{"formula": "amorphous InGaZnO4", "case": "O atom (neighbours Zn at 1.99 Å (which has 4 O), In at 2.01 Å (5 O), In at 2.18 Å (6 O); 3.32 Å from the defect) at an O vacancy (charge 0; the missing O was bonded to 1 In and 3 Zn; nearest metals Zn at 1.6 Å, In at 1.7 Å, Zn at 1.8 Å, Zn at 2.8 Å and Zn at 3.3 Å), 1 eV broadening, energies calibrated against the measured ZnO peak", "xc": "r²SCAN with a full core hole", "remark": "such values missed their lab check; a learned potential made the glass; includes a lasting rearrangement of the glass", "onset of the O K-edge absorption (where the cross-section reaches 0.25 Mb) [eV]": 530.93, "centroid of the O K-edge absorption (over 528 to 548 eV) [eV]": 538.34, "peak energy of the O K-edge absorption (1st of 4 peaks) [eV]": 532.7, "peak energy of the O K-edge absorption (2nd of 4 peaks) [eV]": 535.2, "peak energy of the O K-edge absorption (3rd of 4 peaks) [eV]": 537.3, "peak energy of the O K-edge absorption (4th of 4 peaks) [eV]": 539.4}
{"formula": "amorphous 1:2:1 indium-gallium-zinc oxide", "case": "O atom (neighbours Ga at 1.82 Å (which has 4 O), Ga at 1.84 Å (5 O), Zn at 2.05 Å (5 O)), non-defective cell, melt-quench realization 3, spectrum broadened by 1 eV, photon energies calibrated using the experimental ZnO peak", "xc": "r²SCAN with a full core hole", "remark": "such values missed their lab check; a learned potential made the glass", "onset of the O K-edge absorption (where the cross-section reaches 0.25 Mb) [eV]": 532.41, "centroid of the O K-edge absorption (over 528 to 548 eV) [eV]": 539.04, "peak energy of the O K-edge absorption (1st of 2 peaks) [eV]": 534.6, "peak energy of the O K-edge absorption (2nd of 2 peaks) [eV]": 538.7}